Calculated properties

Al4Cu3Ir (No. 123)
functional: optB88-vdW
density of states within about 0.2 eV of the Fermi level: 0.332 states/eV per atom

AsB2Ga2N3 (No. 156)
functional: mBEEF
density of states within about 0.2 eV of the Fermi level: 0.199 states/eV per atom

Pt3V2 (No. 71), 6 GPa
functional: DFT-PBEsol
density of states within about 0.2 eV of the Fermi level: 0.794 states/eV per atom

Hf2TaSe6 (R-3), +1.6% biaxial strain in the (0001) plane
functional: HSE06+D3(BJ)
density of states within about 0.2 eV of the Fermi level: 0.342 states/eV per atom

CMo2N3Ta2 (No. 156)
functional: DFT-PBEsol
density of states within about 0.2 eV of the Fermi level: 0.314 states/eV per atom

Al3Hf2Zr2 (No. 191), biaxial ε∥ = +2%, (0001) plane
functional: hybrid DFT (HSE06)
density of states within about 0.2 eV of the Fermi level: 0.277 states/eV per atom
energy relative to the unstrained cell: 12.89 meV/atom
mean in-plane stress, positive in tension: 4.988 GPa

Al4Pt2Ru (No. 12)
functional: MS0
density of states within about 0.2 eV of the Fermi level: 0.347 states/eV per atom
spin polarisation near the Fermi level: -9.98 %
largest spin moment on one atom: 0.342 μB

S2Se2TiW (No. 164)
functional: rVV10
density of states within about 0.2 eV of the Fermi level: 0.360 states/eV per atom
shear modulus (Hill average): 32.27 GPa
Young's modulus (Hill average): 79.17 GPa
elastic constant C11: 144.8 GPa
elastic constant C12: 20.11 GPa
elastic constant C13: 21.85 GPa